First-principles data

crystal	space group	case	method	remark	result	experimental value
Be$_{3}$MgSeTe$_{3}$	R3m, No. 160	-	HSE06 hybrid DFT	-	calculated E$_{g}$ (direct) 2.453 eV; hole effective mass (harmonic mean over directions) 0.424 m_0	-
CaZnPH	R-3m, No. 166	-	SOGGA11	-	calculated E$_{g}$ (direct) 2.015 eV	-
NaLiIn$_{2}$Se$_{4}$	I-4, No. 82	-	PET-OMAD-S+D3(BJ) (machine-learned potential)	-	compression modulus 34 GPa	-
Zr$_{3}$VO	Pm-3m, No. 221	-	BLYP	-	calculated band gap 0.00 eV	-
Cs2TlInF6	Fm-3m	-	DD-RSH-CAM	-	calculated E$_{g}$ (direct) 7.837 eV	-
LiBGeO$_{4}$	I-4, No. 82	-	GW (G0W0@HSE06)	-	calculated E$_{g}$ (direct) 8.735 eV	-
Co$_{2}$As$_{2}$O$_{7}$ (cobalt(II) pyroarsenate)	C2/m, No. 12	at 15 GPa	GGA-PBEsol	without LO-TO splitting	highest Γ-point phonon frequency 1013 cm-1	-
NbOFBr$_{2}$	C2, No. 5	-	rVV10	-	lowest optical phonon frequency at Γ (imaginary shown as negative) 44.38 cm-1	-
L10 VRh	-	-	HSE12	without LO-TO splitting	highest Γ-point phonon frequency 278 cm-1	-
NiAl3	C2/m	+1% uniaxial strain along [100]	HSE06 hybrid DFT	doubtful: it relaxed to a cell whose proportions differ from the given one's by over 8%	calculated band gap 0.00 eV	unstrained NiAl3 (Pnma): band gap = 0 eV (metallic, no gap)
Ge$_{2}$N$_{2}$O	Cmc2$_{1}$, No. 36	+1% uniaxial strain along [010]	BLYP	-	calculated E$_{g}$ (direct) 2.284 eV	-
YPd$_{6}$Si	P4/mmm, No. 123	-	r²SCAN-L	-	average DOS within approximately ±0.2 eV of the Fermi level 0.373 states/eV per atom	-
Sn$_{3}$S$_{2}$Se$_{4}$	P-3m1, No. 164	+3% biaxial strain in the (0001) plane	HSE06+D3	-	calculated E$_{g}$ (direct) 1.619 eV; elastic strain energy 19.11 meV per atom; mean in-plane stress σ$_{∥}$ (positive = tensile) 3.745 GPa	-
TaNbPt$_{2}$Pd$_{8}$	C2/m, No. 12	+4.5% uniaxial strain along [100], other dimensions held	HSEsol+SOC	-	average DOS within approximately ±0.4 eV of the Fermi level 0.424 states/eV per atom	-
CaSbO$_{2}$Cl	P2$_{1}$/m, No. 11	-1% biaxial strain in the (001) plane	GGA-PBEsol	-	lowest optical phonon frequency at Γ (imaginary shown as negative) 88.81 cm-1; average high-frequency dielectric constant 4.072; zero-frequency electronic refractive index (directional average) 2.018	-
K₂AgIrCl₆	P-3m1, #164	-	HSE06 hybrid DFT	-	mean atomic volume 29.0 A^3/atom	-
SrIr$_{2}$Si$_{2}$	I4/mmm, No. 139	-	r2SCAN meta-GGA	-	length of lattice vector a 4.128 angstrom; c-axis length 10.48 angstrom; mass density 9.821 g/cc; mean nearest-neighbour (NN) spacing 2.564 angstrom	-
NaAlSe$_{2}$	C2, No. 5	+1.2% uniaxial strain along [010]	r2SCAN meta-GGA	-	total (electronic + ionic) dielectric constant 4.5	-
ZrZn2Ga	Fm-3m	-	MS-PBEl	-	average DOS within approximately ±0.2 eV of the Fermi level 0.552 states/eV per atom; average v$_{F}$ 6.581 10⁵ m/s	-
InAl$_{3}$P$_{3}$As	Amm2, No. 38	at 1 GPa	r2SCAN meta-GGA	-	length of lattice vector a 3.956 angstrom; b-axis length 7.944 angstrom; c-axis length 11.20 angstrom; mass density 3.430 g/cc; mean nearest-neighbour (NN) spacing 2.403 angstrom; minimum first-shell coordination distance d$_{min}$ of As 2.403 angstrom	-
FrPtCl6	R-3m	-	optB88-vdW	-	average DOS within approximately ±0.4 eV of the Fermi level 1.282 states/eV per atom	-
SnGe$_{3}$SeTe$_{3}$	Pm, No. 6	-1.5% biaxial strain in the (001) plane	rVV10	-	mean atomic volume 29.2 A^3/atom	-
Ga$_{2}$SiSe	I-42d, No. 122	-1% biaxial strain in the (100) plane	DFT-LDA	-	calculated band gap 0.96 eV	-
Ti$_{6}$Zn$_{2}$As	P-62m, No. 189	-	PET-OMAD-S (machine-learned potential)	-	elastic constant C$_{44}$ 71.67 GPa; VRH Poisson's ratio 0.309; longitudinal acoustic velocity (polycrystalline average) 5.712 km/s; shear sound speed (polycrystalline) 3.000 km/s; Debye temperature (elastic) 397.9 K	-